Calculated properties

| crystal | symmetry | system | experiment | method | remark | result |
|---|---|---|---|---|---|---|
| BAl3Sb4 | R3m | at 1.5 GPa | - | r2SCAN meta-GGA | - | mean density of states in a window of roughly ±0.2 eV centred on EF 0.028 states/eV per atom |
| Fe3Ag3O4 | R-3m | at the lattice parameters of Ag3Au3O4 | - | r2SCAN meta-GGA | - | lowest optical phonon frequency at Γ (imaginary shown as negative) 41.82 cm^-1 |
| Mo2NiGa | F-43m | - | - | HSEsol | - | c11 224.6 GPa; c12 238.4 GPa; c44 84.35 GPa |
| Co2Si | Fm-3m | +1% biaxial strain in the (001) plane | unstrained Co2Si (Pnma): band gap 0 eV (metallic, no gap) | r2SCAN+rVV10 | - | calculated bandgap 0.00 eV |
| MgTaCu2 | Fm-3m | - | - | PET-OMAD-S (machine-learned potential) | - | cell volume per atom 14.4 Å³/atom |
| ScPO4 (scandium(III) phosphate) | P2_1/c | at the lattice parameters of ScSbO4 | - | GW (G0W0@HSE06) | - | calculated minimum vertical band gap 4.704 eV |
| Cd3Ga3Sb3SeS2 | Cm | - | - | SCAN | doubtful: it includes the strain energy of another functional's geometry | enthalpy of mixing ΔH_mix from the R3m end members CdGaSbSe and CdGaSbS 0.062 meV per atom |
| K2TeBr4 | I4/mmm | - | - | DFT (PBEsol) | - | Hill shear modulus 5.85 GPa; E_VRH 14.91 GPa; c11 28.17 GPa; c12 6.51 GPa; c13 3.95 GPa |
| Ag4LiI5 | R-3m | - | - | DFT (PBEsol) | - | cell volume per atom 26.7 Å³/atom |
| Na3AuTe2 | R-3c | - | - | r2SCAN+D4 | without LO-TO splitting | maximum zone-center phonon frequency (no LO-TO splitting) 200 cm^-1 |
| Al2PAsO8 | Cmmm | - | - | r2SCAN+D3(BJ) | - | lowest optical phonon frequency at Γ (imaginary shown as negative) 189.3 cm^-1; one-third of the trace of the high-frequency dielectric tensor 3.496; n∞ (orientational average) 1.870 |
| wurtzite indium monoarsenide | - | under uniaxial strain of +1.6% in the [0001] direction | - | r2SCAN meta-GGA | - | lowest optical phonon frequency at Γ (imaginary shown as negative) 43.61 cm^-1 |